DFT results

Cs2ClBr (P4/mmm), -1.5% biaxial strain parallel to (001) | PBEsol (remark: without LO-TO splitting) | highest optical phonon frequency at Γ: 100 1/cm
LiNbO2S (Cc), +2.25% biaxial strain parallel to (001) | HSE06@PBE | computed minimum vertical band gap: 1.841 eV
Co2CuAl (P-6m2) | MS2 (remark: doubtful: it includes the strain energy of another functional's geometry) | enthalpy of formation: -0.1 eV per atom
HfNb4N5 (Immm) | PBEsol | enthalpy of formation: -1.4 eV per atom
Sn4SSeTe2 (P2/m) | PBE | enthalpy of formation: -0.3 eV per atom
Al2Ga2P2AsSb (Cm), -0.5% biaxial strain parallel to (100) | PBEsol | computed electronic band gap: 0.5 eV
AgSbV2O6 (R3) | PBE | average volume per atom: 13 Å³ per atom
HfTi4Se10 (P-3m1), -0.75% biaxial strain parallel to (0001) | PBE+D3(BJ) | computed electronic band gap: 0.0 eV